Computed values

crystal; space group; case; functional; remark; formation energy from the elements [eV per atom]
Y4PSe2Te; P2/m; -; WC; -; -1.7
Pd2CuSn4; R-3m; -; optB88-vdW; doubtful: it includes the strain energy of another functional's geometry; -0.3
LiCd3Ta2Pd18; I4mm; -; HSE; -; -0.5
PbPd6Bi; Cmmm; ordered, space group Cmmm; vdW-DF2; doubtful: it includes the strain energy of another functional's geometry; 0.0
Ni7SiAs2; I4/mmm; -; r²SCAN; -; -0.3
BaSrCa2Se8; P422; -; GGA-PBEsol; -; -1.3
Mn2SnAl; P4/mmm; -; optB86b-vdW; -; 0.1
TiCuB; R3m; -; LAK; doubtful: it includes the strain energy of another functional's geometry; -0.4
zinc polonide; F-43m; -; PBEsol+SOC; -; -0.1
ordered GeTe0.5Se0.5; P4/mmm; -; rev-vdW-DF2; -; -0.1
LaMnTiPb2; I-4m2; -; optB88-vdW; "not the ground state; doubtful: it includes the strain energy of another functional's geometry"; 0.0
Ta3WTi2C6; P-3m1; -; r2SCAN+SOC; -; -0.7
ordered Sn0.4Ge0.6S; Immm; -; GGA-PBEsol; -; -0.3
La2NiIn4Ge2; I4/mmm; -; GGA-PBEsol; -; -0.5
K5HCl4; R-3m; -; GGA-PBEsol; -; -1.6
Pt2NiCu3; C2/m; -; PET-OMat-S (machine-learned potential); -; -0.1
ordered In0.8Al0.2P; I-4m2; -; GGA-PBEsol; -; -0.3
La3CuSiSe7; P63; -; PET-MAD-S 1.6+D3(BJ) (machine-learned potential); -; -1.7
Ti2HfTaC2N2; C2/m; -; HSE; -; -1.3
KTe3; C2/m; -; vdW-DF-cx; doubtful: it includes the strain energy of another functional's geometry; -0.4
Ni5Sn2; P4/mmm; -; GGA-PBEsol; -; -0.1
FrKNaBi; P-3m1; -; GGA-PBEsol; -; -0.4
TaSn2S4Se2; C2/m; -; vdW-DF; doubtful: it includes the strain energy of another functional's geometry; -0.7
HfRhPdZn; I-4m2; -; rSCAN; doubtful: it includes the strain energy of another functional's geometry; -0.8
InGa3BSb5; R3m; -; SCAN; doubtful: it includes the strain energy of another functional's geometry; 0.1
ordered Hf0.5Ti0.5Pt5; C2/m; -; SevenNet-l3i5 (machine-learned potential); -; -0.7
vanadium digermanide; I4/mmm; -; RPA@r2SCAN; -; -0.1
La6Bi3PS2; C2/m; -; LDA; doubtful: it includes the strain energy of another functional's geometry; -1.5
LuCuSSe; C2/m; -; HSE; -; -1.5
VMo5Ge2; P-4m2; -; MACE-MPA-0 (machine-learned potential); -; -0.2
SrRu2Se6; P-31m; -; AM05; -; -0.5
In4HgS3; P2/c; -; r²SCAN; -; -0.4